As2 Os1 in Pnnm, in the CoAs2 lattice | PBE | theoretical smallest valence-to-conduction band gap at the same k-point 0.564 eV
In3 N8 Sc4 Y1 in Pm | HSE06 | theoretical smallest valence-to-conduction band gap at the same k-point 2.289 eV
Cd1 Mg1 O6 Zn4 in P3m1 | HSE06@PBE | theoretical smallest valence-to-conduction band gap at the same k-point 1.737 eV
Ba1 O6 Sn1 Sr1 Ti1 in Pmmm | PBE | theoretical smallest valence-to-conduction band gap at the same k-point 3.027 eV
Ga1 N3 Sc1 Y1 in P3m1 | GW (G₀W₀@PBE) | theoretical smallest valence-to-conduction band gap at the same k-point 2.584 eV
Bi1 Li2 Nb1 O6 in R3 | RPBE | theoretical smallest valence-to-conduction band gap at the same k-point 1.526 eV
zinc-blende GaAs in F-43m, -1.5% biaxial strain in the (001) plane | PBE | theoretical smallest valence-to-conduction band gap at the same k-point 0.555 eV [experiment: unstrained GaAs (F-43m): band gap = 1.43 eV (bulk)]
Cd1 Cl6 Ge1, 2D form, in the CdSiCl6 lattice | SCAN | theoretical smallest valence-to-conduction band gap at the same k-point 2.916 eV
Br2 O2 Sr1 Zr1 in P4mm | vdW-DF-cx | theoretical smallest valence-to-conduction band gap at the same k-point 2.046 eV
Sn8S7Se in Fmm2 | HSE06 (remark: doubtful) | theoretical smallest valence-to-conduction band gap at the same k-point 1.060 eV
HfZr3S8 in P1, -2.4% uniaxial strain along [100] | PBE | theoretical smallest valence-to-conduction band gap at the same k-point 0.941 eV
Ge2BiSbTe5 in Cm, -0.75% biaxial strain in the (001) plane | HSE06 | theoretical smallest valence-to-conduction band gap at the same k-point 0.403 eV
Cd1 Mg2 O5 Zn2 in R3m, (10-10)-plane biaxial strain: +0.75% | PBE | theoretical smallest valence-to-conduction band gap at the same k-point 0.606 eV
Ge1 Si1 in Imm2, (100)-plane biaxial strain: -2.25% | PBEsol (remark: doubtful: the gap is so narrow that the bands may be crossed or inverted) | theoretical smallest valence-to-conduction band gap at the same k-point 0.795 eV
Sn2PtS4Se2 in P3m1, at 1 GPa | optB88-vdW (remark: doubtful: the gap is so narrow that the bands may be crossed or inverted) | theoretical smallest valence-to-conduction band gap at the same k-point 0.865 eV
I6 Na3 Sc1 in Fm-3m | LDA | theoretical smallest valence-to-conduction band gap at the same k-point 2.056 eV